Calculated properties

thermal ALD of Ru on Ru(0001) from Ru(tmm)(CO)3, then H2O, doses: 10 Pa for 2 s then 100 Pa for 10 s, with 5 s purges, tmm: trimethylenemethane / a mean-field microkinetic model on r2SCAN+rVV10//rev-vdW-DF2 (worse than guessing on published processes) (remark: this model missed its lab check; the model has no sink for the precursor's carbon, so any that stays limits growth; no sign that the precursor is stable) / upper bound of the ALD temperature window, 50–400 °C scan 400 °C
AB-type thermal ALD process for Ir on Ir(111) (A = Ir(C2H4)2(acac), B = O2), doses: 10 Pa for 2 s then 100 Pa for 10 s, with 5 s purges, acac: acetylacetonate / a mean-field microkinetic model on optB88-vdW//rev-vdW-DF2 (worse than guessing on published processes) (remark: this model missed its lab check; the model has no sink for the precursor's carbon, so any that stays limits growth; no sign that the precursor is stable; near this end, the outcome rests on a by-product's vapour pressure, which is very unsure) / upper bound of the ALD temperature window, 50–400 °C scan 350 °C
plasma-free ALD of Rh metal on Rh(111) with the Rh(I) precursor CpRh(CO)2 and N2H4, doses: 10 Pa for 2 s then 100 Pa for 10 s, with 5 s purges / a mean-field microkinetic model on r2SCAN+rVV10//rev-vdW-DF2 (worse than guessing on published processes) (remark: this model missed its lab check; the model has no sink for the precursor's carbon, so any that stays limits growth; no sign that the precursor is stable; the slab's lower magnetic state isn't used; near this end, the cycles swing, perhaps falsely, and their mean is taken) / upper bound of the ALD temperature window, 50–400 °C scan 400 °C